Simulation summary

## Hf(NH2)F4* → Hf(NH)F4* + H* on Hf/N-terminated HfN(100)
rev-vdW-DF2 results
N-H bond length in the transition state (breaking bond): 1.44 angstrom
magnitude of the TS imaginary frequency with the slab atoms held fixed: 1356 cm⁻¹
q_Bader(ads) at the TS: -1.06 e
E_ZPE(TS) − E_ZPE(IS): -0.15 eV

## reaction HMe-amd* → Me-amd* + H* on Co(0001), HMe-amd: N,N'-dimethylacetamidine, Me-amd: N,N'-dimethylacetamidinate
rev-vdW-DF2 results
N-H bond length in the transition state (breaking bond): 1.40 angstrom
magnitude of the TS imaginary frequency with the slab atoms held fixed: 1154 cm⁻¹
q_Bader(ads) at the TS: -0.31 e
E_ZPE(TS) − E_ZPE(IS): -0.19 eV